r2SCAN+rVV10 run on Na3Te2I in P63/mmc finished: atomic volume = 32.4 Å³ per atom